compound  space group  case  method  remark  result
amorphous HfO2 with 6.7×10¹⁴ OH/cm²  -  reaction [C2H5O]* + HfCl4 → Cl* + [C2H5O]HfCl3 at a full inhibitor layer of ethanol (bound by EtOH + OH* → C2H5O* + H2O; 5.9 per nm²), less one molecule per cell,, 1.19 nm² cell, gas at 10 Pa  transition-state theory on HSE06-D3(BJ)//r²SCAN+rVV10  not checked against measurements; from a constrained structure, not a true saddle; one patch of a glass that a learned potential made; the top may be a constrained point on the way into the layer; with estimated vibrations  Arrhenius activation energy of the reaction from the adsorbed state at 250 °C 0.14 eV; common logarithm of the forward reaction rate coefficient (per second, from the adsorbed state) at 250 °C 10.7; log10 of the reaction probability per impingement at T = 250 °C 0.0
Ta-doped InGaZnO4 (R3m, 6.25% of Ga sites, 7.7×10²⁰ cm⁻³)  -  crystal with Ga and Zn in separate layers, periodic array of neutral dopants, at the undoped r2SCAN lattice, no spin-orbit coupling  TASK on r²SCAN geometries  not checked against measurements  Fermi velocity relative to that of the undoped band, corrected for supercell zone folding 0.95; Fermi-surface spectral weight of the unfolded band 93 %; Ta character of the band at the Fermi surface 4.2 %; percentage contribution of the replaced atom to the undoped band at the Fermi level 1.2 %
hydroxylated rutile SnO2(110), with 4.7 terminal OH and 4.7 bridging OH per nm²  -  reaction O-H* + InCl3 → O-InCl2* + HCl (first ligand exchange), 1.29 nm² cell  transition-state theory on HSE06-D3(BJ)//r²SCAN+rVV10  r2SCAN+rVV10 missed its lab check on barriers; other bonds change too; sensitive to the slab's thickness; the products lie above the transition state  log10 of the rate constant in s⁻¹ from the adsorbed state at 100 °C -1.7; log10 of the rate constant in s⁻¹ from the adsorbed state at 200 °C 1.3; log10 of the rate constant in s⁻¹ from the adsorbed state at 300 °C 3.3; log10 of the rate constant in s⁻¹ from the adsorbed state at 400 °C 4.7
Mg/Ta co-substituted Pca2₁ ZrO2 (Mg on 3.12% of cation sites, Ta on 6.25% of cation sites)  -  stress-free, one quasi-random Zr29Ta2MgO64 cell  LDA  not checked against measurements  isotropic aggregate bulk modulus, (KV + KR)/2 219 GPa; Hill-averaged shear modulus 108 GPa
the gas-phase dissociation CHClI2 → CClI2 + H  -  -  B2GP-PLYP-D3(BJ)//ωB97X-D3(BJ)  not checked against measurements  bond dissociation energy at 0 K 3.80 eV
amorphous multicomponent oxide with In, Ga and Zn cations in a mole ratio of 1:2:1  -  Zn atom (neighbours O at 1.92, 1.95, 2.11 and 2.34 Å; H at 1.78 Å; nearest metal In at 3.22 Å; 1.78 Å from the defect) at interstitial H (charge 0; as H on metal; nearest metals Zn at 1.8 Å, Ga at 2.5 Å, Ga at 2.9 Å, Ga at 3.0 Å and Ga at 3.1 Å)  HSE06 on r²SCAN geometries  a learned potential made the glass; this form is never the stable one in HSE06  local s spin magnetization inside the PAW sphere -0.001 electrons; p spin population ρp inside the atom's PAW sphere 0.020 electrons; d-projected spin population within the atomic PAW sphere 0.043 electrons
amorphous In-Ga-Zn oxide (In:Ga:Zn = 2:3:1)  -  O atom (bonded to 1 In, 1 Ga and 1 Zn; 3.52 Å from the defect) at an O vacancy holding one H (charge +1; as H on metal; the missing O was bonded to 2 In, 1 Ga and 1 Zn; nearest metals Ga at 1.8 Å, In at 2.1 Å, Zn at 2.5 Å, In at 2.5 Å and In at 3.6 Å)  r2SCAN  such values missed their lab check; a learned potential made the glass  oxygen-17 quadrupolar coupling C_Q 5.38 MHz; quadrupole asymmetry parameter η 0.64
pristine W(110)  -  reaction Hf(NEtMe)4 → Hf(NEtMe)3* + NEtMe* (Hf(NEtMe)4 = tetrakis(ethylmethylamido)hafnium) at a full inhibitor layer of butanal (bound by butanal → C4H7O* + ½ H2; 4.0 per nm²), 1.48 nm² cell, gas at 10 Pa  transition-state theory on r²SCAN+rVV10  not checked against measurements; from a constrained structure, not a true saddle; the final products' energy is unknown; the inhibitors move aside, over an unknown barrier; with estimated vibrations  log₁₀ of the net reaction rate per surface site (s⁻¹) at 150 °C, side reactions ignored -46.7; log₁₀ of the net reaction rate per surface site (s⁻¹) at 250 °C, side reactions ignored -39.2; log₁₀ of the net reaction rate per surface site (s⁻¹) at 350 °C, side reactions ignored -34.0
wurtzite ZnO with Mg on 4.17% of the cation sites  -  stress-free, one quasi-random Zn46Mg2O48 cell  r²SCAN+rVV10  this method missed its lab check  high-frequency dielectric constant perpendicular to the c axis 4.27; optical dielectric constant along the c-axis 4.34
Ge  -  F(i)–P(Ge) center, at the measured lattice, charge 0  r2SCAN  -  q_Bader(Ge) for one atom 0.3 Å from the defect center 0.41 e; average net Bader charge of 3 germanium atoms at a distance of 2.5 Å from the defect centre 0.04 e; average net Bader charge of 3 germanium atoms at a distance of 3.9 Å from the defect centre 0.16 e; average net Bader charge of 3 germanium atoms at a distance of 4.1 Å from the defect centre 0.14 e; q_Bader(Ge) for one atom 4.6 Å from the defect center 0.00 e; average net Bader charge of 3 germanium atoms at a distance of 4.8 Å from the defect centre 0.04 e
rhombohedral InGaZnO4 (R3m) with Zr substituting for 11.1% of the Zn (1.4×10²¹ dopants per cm³)  -  crystal with Ga and Zn in separate layers, periodic array of neutral dopants, at the undoped r2SCAN lattice, no spin-orbit coupling  r2SCAN  not checked against measurements  height of the Fermi level above the conduction band bottom for rigid-band doping of the pure crystal to the same free-electron density 1.875 eV; density of states at EF with the host bands unperturbed and EF shifted to give the same electron concentration 3.1e+21 per eV per cm³
[B(O2)(OH)3]²⁻ anion in water  -  tetrahedral, singlet, ligand bound by 1 O; ligand, in any protonation state: peroxide  ωB97M-V/SMD//B3LYP-D4 with 12 explicit outer waters  -  summed IAO partial charge of the outer waters -0.71 e
Mo(PF)/Mo(110) adsorption system  -  -  rev-vdW-DF2  this method missed its lab check; some starts fell apart, so it may be short-lived  energy of formation from Mo(s), HF(g), PH3(g) and H2(g) -1.54 eV
gaseous GeCl3(hfac)  -  hfac: hexafluoroacetylacetonato  PBE0-D3(BJ)  -  dipole moment 0.76 D; energy of the highest occupied molecular orbital -8.78 eV; calculated ΔE_HOMO-LUMO 5.53 eV; ZPE correction to the electronic energy 188.1 kJ mol⁻¹; standard molar entropy S°_m(298 K) 591 J/(mol K); strongest infrared absorption peak, harmonic wavenumber 1292 cm^-1
gaseous CoCp(CO)(PH3)⁻  -  doublet, anion of: carbonyl(cyclopentadienyl)(phosphine)cobalt  ωB97X-D3(BJ)  -  energy of zero-point vibrations 3.165 eV
Ir(111)-(2×2)-O (θ = 1/4, fcc sites)  -  C atom (in C6H14NSi; bonded to 3 H and C; one of 4 alike) of reacted SiH3(NiPr2) (split into C6H14NSi (on Ir and O), 2 × H (on Ir) and OH (with O from the slab, with no bond to the surface)), coverage 0.98 per nm²  r²SCAN ΔSCF on r²SCAN+rVV10 geometries  not checked against measurements; other products may be lower  C 1s CLS (reference: C bonded to 3 H and C in SiH3(NiPr2) gas, adsorbate-free surface WF added) -0.92 eV; initial-state term of ΔEB(C 1s) relative to C bonded to 3 H and C in gaseous SiH3(NiPr2) (adsorbate-free work function φ added to the surface EB) 0.74 eV; final-state contribution ΔE_final to the C 1s BE shift from C bonded to 3 H and C in gaseous SiH3(NiPr2) (vacuum-referenced by adding the adsorbate-free surface's work function) -1.66 eV
amorphous In-Ga-Zn oxide (In:Ga:Zn = 5:1:6)  -  In atom (neighbours O at 2.09, 2.14, 2.16, 2.22 and 2.24 Å; nearest metal In at 3.30 Å; 4.43 Å from the defect) at an O vacancy (charge +1; the missing O was bonded to 1 In, 1 Ga and 1 Zn; nearest metals Zn at 1.7 Å, Ga at 1.9 Å, In at 2.7 Å, Zn at 3.3 Å and Zn at 3.3 Å)  r2SCAN  not checked against measurements; a learned potential made the glass; it may ionize in a larger cell; this method's Ga and In couplings were 30 to 70% too small in two measured radicals; the isotropic part lacks core polarization; this form is never the stable one in HSE06  a_iso(¹¹⁵In) 100 MHz; ¹¹⁵In hyperfine coupling tensor principal component (smallest in magnitude) 98.0 MHz; middle eigenvalue of the In-115 hyperfine matrix (ordered by magnitude) 99.0 MHz; ¹¹⁵In hyperfine interaction along the principal axis of strongest coupling 103 MHz
Pt  Fm-3m  substitutional W solute on the Pt site at a coherent (111) twin boundary  RPBE on r²SCAN geometries  not checked against measurements; the reference site may not be converged  segregation energy at the site closest to the fault plane (negative = bound) -0.055 eV
gas-phase reaction Ru(CO)4(py) → Ru(CO)4 + pyridine  -  py: pyridine  ωB97M(2)//PBE0-D3(BJ)  this method missed its lab check  BDE_298 114.2 kJ mol⁻¹
LiTaO3  R3c  LiNbO3-type structure, in uniaxial strain normal to (10-10), lateral lattice held  r2SCAN  on a coarse k-mesh that may miss the band edges  bandgap at the r2SCAN peak stress 3.87 eV
sapphire (Al2O3)  -  point defect v(O), charge +2, atom: Al with 5 O at 1.78 to 1.94 Å, 2.2 Å from the defect  PBEsol ΔSCF on r²SCAN geometries  such values missed their lab check, which had only other elements  Al 2p core-level shift (CLS) referenced to the ideal bulk crystal 1.03 eV
a-InGaZnO4 cooled at a rate of 3 × 10¹² K/s  -  O atom (of a hydroxyl; neighbours In at 2.12 Å (which has 6 O), In at 2.14 Å (6 O); H at 0.980 Å; 0.98 Å from the defect) at interstitial H (charge +1; as a hydroxyl; nearest metals Ga at 2.5 Å, Ga at 2.5 Å, In at 2.7 Å, In at 2.7 Å and In at 3.0 Å), 1 eV broadening, energy scale calibrated to ZnO's measured peak  LAK with a full core hole on r²SCAN geometries  such values missed their lab check; a learned potential made the glass  O K-edge onset energy (σ = 0.25 Mb) 533.71 eV; O K-edge XAS centroid (528–548 eV) 539.41 eV; O K-edge XANES peak energy (peak 1 of 2) 535.5 eV; E_peak (O K-edge XAS, 2nd of 2 peaks) 538.4 eV
amorphous multicomponent oxide with In, Ga and Zn cations in a mole ratio of 1:3:6  -  metal atom (of those within 4 Å) whose 1s level changes most at an O vacancy (charge +2)  r²SCAN ΔSCF  not checked against measurements; a learned potential made the glass; without the cell's charged background, about 0.2 eV higher per unit of positive charge; some sites aren't minima in HSE06; some sites include a lasting rearrangement of the glass  Zn 2p binding energy minus its mean value in the defect-free film (averaged over 12 Zn sites) 0.50 eV; lowest shift in Zn 2p core-electron binding energy (ΔCEBE) among 12 zinc sites, measured from the zinc mean in the defect-free film -0.58 eV; highest Zn 2p core-level shift among 12 Zn sites, relative to the mean Zn 2p binding energy of the defect-free film 1.15 eV; mean Zn 2p core-level binding-energy shift over the 9 sites bonded to 3 O (relative to the Zn mean in the defect-free film) 0.68 eV; mean Zn 2p core-level binding-energy shift over the 3 sites bonded to 4 O (relative to the Zn mean in the defect-free film) -0.04 eV
thermal ALD of Ru on Ru(0001) from Ru(Me-amd)2(CO)2, then Al(CH3)3  -  doses: 10 Pa for 2 s then 100 Pa for 10 s, with 5 s purges, Me-amd: N,N'-dimethylacetamidinate  a mean-field microkinetic model on optB88-vdW//rev-vdW-DF2 (worse than guessing on published processes)  this model missed its lab check; the model has no sink for the precursor's carbon, so any that stays limits growth; no growth of Ru, with solid C favoured; that may be false, as this functional puts deposition too far uphill  net GPC (Ru, 100 °C) 0.00 atoms/nm²; net GPC (Ru, 200 °C) 0.00 atoms/nm²
Co–Zr pair (neutral atoms, isolated)  -  lowest electronic state found, the interaction energy over the bare nuclei's repulsion  scalar-relativistic r²SCAN  not checked against measurements; r2SCAN's free Co atom has a configuration that isn't the lowest in CCSD(T); r2SCAN's free Zr atom has a configuration that isn't the lowest in CCSD(T)  Coulomb screening factor for atoms 0.9 Å apart 0.00959; Coulomb screening factor for atoms 1 Å apart 0.00619; Coulomb screening factor for atoms 1.1 Å apart 0.00395; Coulomb screening factor for atoms 1.2 Å apart 0.00243; Coulomb screening factor for atoms 1.3 Å apart 0.00140; Coulomb screening factor for atoms 1.4 Å apart 0.000707
MoO2 adsorbed on Si-terminated Mo3Si(110)  -  -  optB88-vdW//rev-vdW-DF2  the same calculation in rev-vdW-DF2 missed its lab check on binding energies  adsorption Gibbs free energy ΔG_ads(T, p) at T = 200 °C and p = 10 Pa, harmonic approximation -4.28 eV; adsorption Gibbs free energy ΔG_ads(T, p) at T = 300 °C and p = 10 Pa, harmonic approximation -3.99 eV; adsorption Gibbs free energy ΔG_ads(T, p) at T = 400 °C and p = 10 Pa, harmonic approximation -3.70 eV
face-centred cubic rhodium (100) with a thin melt-quenched Rh2O3 cap layer  -  layer of 43 atoms per nm², mean of 2 samples, 116 Å² surface cell  r2SCAN  a learned potential made the layer  average Rh-O bonding distance, added atoms to substrate atoms 2.04 Å; average length of the Rh–Rh bonds joining the added atoms to the substrate 3.00 Å
O vacancy near the interface of orthorhombic Hf0.5Zr0.5O2(100) on amorphous SiO2  -  5.9 Å into the orthorhombic Hf0.5Zr0.5O2 from interface 1, total charge +1, reaction: H in the O vacancy → the vacancy + H on a nearby anion  HISS + transition-state theory with a kT/h prefactor  one path at one site in one model; not checked against measurements  log10 of the forward rate constant (s⁻¹) from the ZPE-corrected barrier at 125 °C -25.4; log10 of the forward rate constant (s⁻¹) from the ZPE-corrected barrier at 400 °C -9.5
gaseous Rh(OAc)2  -  name: bis(acetato)rhodium  binary-encounter-Bethe (BEB) theory on Hartree-Fock orbitals with an ωB97M-V threshold  not checked against measurements; Hartree-Fock's electronic state may differ from DFT's  electron-impact total ionization cross section (TICS) at 10 eV 0.0470 Å²; electron-impact total ionization cross section (TICS) at 12 eV 0.151 Å²; electron-impact total ionization cross section (TICS) at 15 eV 1.06 Å²; electron-impact total ionization cross section (TICS) at 20 eV 4.21 Å²; electron-impact total ionization cross section (TICS) at 30 eV 9.97 Å²; electron-impact total ionization cross section (TICS) at 50 eV 15.6 Å²
Si(100)-(2×1), with one H on each dimer atom  -  reaction Si-H* + HfCp(NMe2)3 → Si-Hf(C5H5)(NMe2)2* + HNMe2 (HfCp(NMe2)3 = (cyclopentadienyl)tris(dimethylamido)hafnium), 1.18 nm² cell, gas at 10 Pa  transition-state theory on optB88-vdW//r²SCAN+rVV10  r2SCAN+rVV10 missed its lab check on sticking probabilities  Arrhenius activation energy of the reaction from the adsorbed state at 250 °C 0.66 eV; common logarithm of the forward reaction rate coefficient (per second, from the adsorbed state) at 250 °C 6.5; log10 of the rate constant of the reverse reaction in s⁻¹ at 250 °C 12.5; log10 of the reaction probability per impingement at T = 250 °C -5.1
free-standing α-PbO2-type (Pbcn) TiO2(001) slab with 6 cation layers  -  indexed on a 4.5 × 5.5 × 4.9 Å cell, bare  one-shot HSE06 on r²SCAN+rVV10 orbitals and geometries  not checked against measurements; one-shot gaps come out too wide in this compound; the k-mesh can miss a band edge  electron affinity from the bulk CBM, averaged over both surfaces 3.51 eV
the reaction SiF2N(CH3)2* → SiFN(CH3)2* + F* on Ni/Si-terminated NiSi(111)  -  -  rev-vdW-DF2  not checked against measurements; the surface itself rearranges  reaction energy E_rxn, non-interacting separate adsorbates -0.20 eV